| Formula | Space group | Functional | Result |
|---|---|---|---|
| monoclinic intermetallic Mg2Pd4Sn3 | C2/m | r²SCAN | states at the Fermi level per eV per atom of its element (Pd 4d) 0.21; states at the Fermi level per eV per atom of its element (Sn 5s) 0.073; states at the Fermi level per eV per atom of its element (Sn 5p) 0.48 |
| tetragonal intermetallic MgZn4Ga4 | I4/mmm | r²SCAN | states at the Fermi level per eV per atom of its element (Zn 3d) 0.009; states at the Fermi level per eV per atom of its element (Ga 4s) 0.12; states at the Fermi level per eV per atom of its element (Ga 4p) 0.31 |
| tetragonal barium vanadium oxide BaV7O9 | P4/mmm | r2SCAN+U | states at the Fermi level per eV per atom of its element (Ba 5d) 0.008; states at the Fermi level per eV per atom of its element (V 3d) 0.29; states at the Fermi level per eV per atom of its element (O 2p) 0.023 |
| Sr2Au6GaSi | R-3m | r²SCAN | states at the Fermi level per eV per atom of its element (Sr 4d) 0.41; states at the Fermi level per eV per atom of its element (Au 5d) 0.061; states at the Fermi level per eV per atom of its element (Ga 4s) 0.069; states at the Fermi level per eV per atom of its element (Ga 4p) 0.29; states at the Fermi level per eV per atom of its element (Si 3p) 0.30 |
| orthorhombic intermetallic BaAg10Zn2 | Fmmm | r²SCAN | states at the Fermi level per eV per atom of its element (Ba 5d) 0.68; states at the Fermi level per eV per atom of its element (Ag 4d) 0.037; states at the Fermi level per eV per atom of its element (Zn 3d) 0.007 |
| orthorhombic intermetallic Zr3MnIr2 | Cmmm | r²SCAN | states at the Fermi level per eV per atom of its element (Zr 4d) 0.78; states at the Fermi level per eV per atom of its element (Mn 3d) 0.86; states at the Fermi level per eV per atom of its element (Ir 5d) 0.54 |
| Ba2MnScTe5 | Cmc21 | r2SCAN+rVV10 | states at the Fermi level per eV per atom of its element (Ba 5d) 0.044; states at the Fermi level per eV per atom of its element (Mn 3d) 0.24; states at the Fermi level per eV per atom of its element (Sc 3d) 0.061; states at the Fermi level per eV per atom of its element (Te 5s) 0.002; states at the Fermi level per eV per atom of its element (Te 5p) 0.39 |
| rhombohedral intermetallic MgCu5 | R32 | r²SCAN | states at the Fermi level per eV per atom of its element (Cu 3d) 0.084 |